Calculations on Al_Ga-F complex near the a-Al2O3/a-InGaZnO4 interface (6.3 Å into the amorphous InGaZnO4 from interface 1) with HSE06 (remark: one site in one model; not checked against measurements) yield a binding energy of F relative to a free F atom (positive if bound), charge state 0 before and after binding of 1.26 eV, a binding energy Eb referenced to an isolated F atom, positive for a bound state, for the Fermi level at the valence band maximum of amorphous InGaZnO4 of 1.26 eV, a binding energy Eb referenced to an isolated F atom, positive for a bound state, for the Fermi level at the middle of the amorphous InGaZnO4 band gap of 1.83 eV and an E_bind of F (isolated-atom reference, positive = stable against loss of the atom), EF at the amorphous InGaZnO4 CBM of 3.14 eV. With r²SCAN, we obtain for substitutional F (FIr) in cubic iridium (Fm-3m, cubic) a relaxation volume V_rel calculated with a supercell of 216 lattice sites of -1.4 Å^3, a shortest defect–Ir distance of 2.35 Å, an off-centre displacement of the F defect atom from its site of 0.55 Å and a Q_Bader(F), defect atom of -0.66 e. With rev-vdW-DF2, we obtain for Al in place of one Co atom 4.1 Å below the Al/Co-terminated CoAl(110) surface (remark: this method missed its lab check on pure metals) a substitution energy of Al for Co relative to solid Al and ferromagnetic bulk Co of 1.78 eV. With HSE06 on r2SCAN geometries, we obtain for an In atom (neighbours O at 2.11, 2.17, 2.20, 2.25 and 2.30 Å; H at 1.92 Å; nearest metal Ga at 3.11 Å; 1.92 Å from the defect) at an O vacancy holding one H (charge +1; as H on metal; the missing O was bonded to 3 In and 1 Ga; nearest metals In at 2.2 Å, Ga at 2.3 Å, In at 2.3 Å, In at 2.7 Å and Ga at 3.6 Å) in InGaZnO4 in the amorphous state (remark: such values missed their lab check, which had only other elements; a learned potential made the glass) a ¹¹⁵In quadrupolar coupling constant C_Q of 156 MHz and an asymmetry parameter η of the electric field gradient tensor of 0.52. Calculations on one impact of a neutral 15 eV Ar atom on SiO2 (amorphous, 1.4 free OH/nm²) (incident along the normal, aimed at a point 0.1 Å from the highest Si atom, on a line that passes 1.28 Å from O at the top and 1.96 Å from H 0.1 Å above the top, slab at 0 K, at the moment of the greatest force on the projectile) with r²SCAN (remark: not checked against measurements; one trajectory, not a mean; a learned potential made the glass) yield a potential energy with respect to the substrate at rest and the projectile at infinite separation of 7.45 eV. With RPBE//rev-vdW-DF2, we obtain for atomic H adsorbed on Rh(111) precovered with 6.0 N per nm² (1.01 nm² cell) (remark: the same calculation in rev-vdW-DF2 missed its lab check on clean surfaces; the layer rearranges into a lower form than its reference) a H2(g)-referenced formation energy of -0.19 eV and an adsorption energy relative to that on the clean surface (positive = destabilized) of 0.19 eV. With GGA-PBEsol, we obtain for As on the Si site at the (113) twin boundary in C54 TiSi2 (one solute atom per 0.72 nm², with a the shortest axis and c the longest) (remark: not checked against measurements; the fracture surfaces are metastable) a Rice-Wang ΔW_sep per solute, no solute migration to a better surface site after cleavage (< 0 embrittling) of -0.81 eV. Calculations on an N atom (bonded to H and C) of gaseous isocyanic acid (HNCO) (isolated molecule) with r2SCAN on r2SCAN+rVV10 geometries yield a ground-state Bader charge of N of -1.32 e and a Bader charge on N in the core-hole state, including the charge of the hole of -1.16 e. With ωB97M-V//ωB97X-D3(BJ), we obtain for the gas-phase dissociation InCl2(NiPr2)⁺ → InCl2 + NiPr2⁺ (rearranged) (remark: not checked against measurements) a ΔE_diss(0 K) of -0.04 eV. With transition-state theory on r2SCAN+rVV10, we obtain for the reaction HfCp(NMe2)3 → C11H22HfN3* + H* (by C-H scission; HfCp(NMe2)3 = (cyclopentadienyl)tris(dimethylamido)hafnium) at a full inhibitor layer of acetylacetone (enol) (bound by Hacac → C5H7O2* + ½ H2; 2.7 per nm²) on clean Cu(111) surface (1.48 nm² cell, gas at 10 Pa) (remark: not checked against measurements; the inhibitors move aside, over an unknown barrier; with estimated vibrations) an activation energy for reaction out of the adsorbed state from the Arrhenius equation at 250 °C of 1.26 eV, a log10(A / s⁻¹) for the reaction from the adsorbed state at 250 °C of 12.7, a lg(k/s⁻¹) for the reaction starting from the adsorbed state, 250 °C of 0.6 and a base-10 logarithm of the reactive sticking coefficient, 250 °C of -12.7. Calculations on an H atom (neighbours Ga at 1.54 Å (which has 3 O), In at 1.94 Å (5 O); nearest O at 2.50 and 2.62 Å; H at 2.02 Å) at an O vacancy holding two H (charge 0; as two H on metals; the missing O was bonded to 1 In and 2 Ga; nearest metals Ga at 1.9 Å, Ga at 2.0 Å, In at 2.3 Å, In at 3.2 Å and Ga at 3.2 Å) in amorphous In-Ga oxide (In:Ga = 3:1) with HSE06 on r2SCAN geometries (remark: such values missed their lab check, which had only other elements; a learned potential made the glass) yield a ²H quadrupolar coupling constant (C_Q) of 0.108 MHz and an asymmetry parameter η of the electric field gradient tensor of 0.08. With ωB97M-V//PBE0-D3(BJ), we obtain for the gas-phase reaction MoO2(iPr-amd)2 → MoO(iPr-amd)2 + O (iPr-amd: N,N'-diisopropylacetamidinato) (remark: not checked against measurements; the functionals disagree widely) a bond strength as the dissociation enthalpy at T = 298 K of 497.0 kJ/mol, a Gibbs free energy change of the reaction at 298 K and 1 bar of 454 kJ/mol, a Gibbs free energy change of the reaction at 500 K and 1 bar of 424 kJ/mol and a Gibbs free energy change of the reaction at 700 K and 1 bar of 393 kJ/mol. With CCSD(T)//ωB97X-D3(BJ), we obtain for the gas-phase dissociation HNMe2 → NMe2 + H (parent molecule: dimethylamine) (remark: not checked against measurements) a bond dissociation energy at 0 K of 3.96 eV. With r2SCAN+rVV10, we obtain for a single Cl atom on a pristine freestanding hexagonal SiO2 bilayer (remark: barely checked against measurements) an E_ads at the preferred site (vs. isolated atom, > 0 if bound) of 0.38 eV and an energy relative to ½ Cl2 (at its deepest site) of 0.91 eV. With RPBE + Boltzmann transport with electron-phonon scattering, we obtain for orthorhombic barium monogermanide (Cmcm, orthorhombic) (axes c < a < b) (remark: the same calculation in r2SCAN missed its lab check on Hall coefficients for a constant mean free path; so anisotropic that a polycrystal's value can lie far from the mean) an ordinary Hall coefficient R0 at 295 K in a weak field parallel to a (negative for electron-like carriers) of -21.1 ×10⁻¹⁰ m³/C, a low-field ordinary Hall constant at 295 K for a field applied along the b direction (positive if hole-like) of -9.90 ×10⁻¹⁰ m³/C, a low-field ordinary Hall coeff. (295 K, B ∥ c, n-type negative) of -42.5 ×10⁻¹⁰ m³/C, an ordinary RH at 295 K (low-field limit, directional average, negative if electron-like) of -24.5 ×10⁻¹⁰ m³/C and a 295 K Hall mobility calculated from directional means (phonon scattering only) of 41 cm²/Vs. With ωB97M-V/C-PCM//B3LYP-D4, we obtain for the hydrolysis of the Ge–H bond in the germanium cluster model Ge(GeH3)3–H in aqueous solution (3 further explicit waters, in pure water, direct path with no adduct) (remark: this method missed its lab check) a Gibbs energy change ΔG for forming the prereaction complex from the separated reactants at 25 °C of 35.5 kJ/mol, a Gibbs energy of the activated complex minus that of the isolated reactants at 25 °C (Ge–O formation and Ge–H rupture with 4-fold hydrogen transfer) of 211.3 kJ/mol and a relative Gibbs energy of the post-reaction complex (25 °C, separated reactants as zero) of 29.3 kJ/mol.